Q: What does PBEsol+DMFT give for vanadium cadmium nitride (V3CdN2) (space group #194)?
A: The highest long-lived on-site d-electron moment in the paramagnetic (PM) phase is 0.308 μB, the maximum equal-time d-shell moment is 1.887 μB and the mass enhancement factor is 1.413.

Task: estimate the PBEsol+DMFT result for intermetallic Fe7Sn (space group #139) (ε_[001] = -2%, uniaxial).
Answer: highest long-lived on-site d-electron moment in the paramagnetic (PM) phase 2.347 μB and maximum equal-time d-shell moment 2.610 μB

Task: estimate the PBEsol+DMFT result for RbCrSe2 (space group C2/c).
Answer: highest long-lived on-site d-electron moment in the paramagnetic (PM) phase 2.233 μB and maximum equal-time d-shell moment 2.842 μB

Q: What does PBEsol+DMFT give for magnesium iron oxide (MgFe2O3) (space group #71) (in the MgCu2O3 lattice)?
A: The highest long-lived on-site d-electron moment in the paramagnetic (PM) phase is 3.847 μB and the maximum equal-time d-shell moment is 3.867 μB.

Task: estimate the PBEsol+DMFT result for 1:2 ordered perovskite Ba3NiNb2O9 (ε_[11-20] = -1.5%, uniaxial).
Answer: highest long-lived on-site d-electron moment in the paramagnetic (PM) phase 1.865 μB and maximum equal-time d-shell moment 1.908 μB

Q: What does PBEsol+DMFT give for tungsten chromium ruthenium nitride (W2CrRuN4) (space group #156)?
A: The highest long-lived on-site d-electron moment in the paramagnetic (PM) phase is 0.376 μB, the maximum equal-time d-shell moment is 1.973 μB and the mass enhancement factor is 1.272.

Q: What does PBEsol+DMFT give for intermetallic MgRuIrSn (space group #216)?
A: The highest long-lived on-site d-electron moment in the paramagnetic (PM) phase is 0.056 μB, the maximum equal-time d-shell moment is 1.361 μB and the mass enhancement factor is 1.112.

Task: estimate the PBEsol+DMFT result for Mn2BiSb3 (space group Fmm2).
Answer: highest long-lived on-site d-electron moment in the paramagnetic (PM) phase 3.319 μB and maximum equal-time d-shell moment 3.517 μB

Task: estimate the PBEsol+DMFT result for Fe5GaIn2 (space group P4/mmm) (at 10 GPa).
Answer: highest long-lived on-site d-electron moment in the paramagnetic (PM) phase 2.584 μB and maximum equal-time d-shell moment 2.781 μB

Q: What does PBEsol+DMFT give for B2 FeSi?
A: The highest long-lived on-site d-electron moment in the paramagnetic (PM) phase is 0.094 μB, the maximum equal-time d-shell moment is 1.551 μB and the mass enhancement factor is 1.292.

Task: estimate the PBEsol+DMFT result for titanium zirconium molybdenum sulfide (Ti2ZrMoS8) (space group #10).
Answer: highest long-lived on-site d-electron moment in the paramagnetic (PM) phase 0.762 μB, maximum equal-time d-shell moment 1.943 μB and mass enhancement factor 1.551

Q: What does PBEsol+DMFT give for magnesium rhodium cobalt carbide (MgRhCo2C) (space group #123) ((001)-plane biaxial strain: +1.5%)?
A: The highest long-lived on-site d-electron moment in the paramagnetic (PM) phase is 0.511 μB, the maximum equal-time d-shell moment is 1.473 μB and the mass enhancement factor is 2.208.

Q: What does PBEsol+DMFT give for CuAlC4N4 (space group #215)?
A: The highest long-lived on-site d-electron moment in the paramagnetic (PM) phase is 0.000 μB and the maximum equal-time d-shell moment is 0.328 μB.

Q: What does PBEsol+DMFT give for intermetallic Nb4W5 (space group #139) (ε_[110] = +2.4%, uniaxial)?
A: The highest long-lived on-site d-electron moment in the paramagnetic (PM) phase is 0.051 μB, the maximum equal-time d-shell moment is 1.714 μB and the mass enhancement factor is 1.043.

Q: What does PBEsol+DMFT give for intermetallic CoPt3 (space group #221) ((110)-plane biaxial strain: +2%)?
A: The highest long-lived on-site d-electron moment in the paramagnetic (PM) phase is 1.715 μB, the maximum equal-time d-shell moment is 1.959 μB and the mass enhancement factor is 3.506.

Task: estimate the PBEsol+DMFT result for Sc4RhCu2Al (space group R-3m).
Answer: highest long-lived on-site d-electron moment in the paramagnetic (PM) phase 0.000 μB, maximum equal-time d-shell moment 1.176 μB and mass enhancement factor 1.005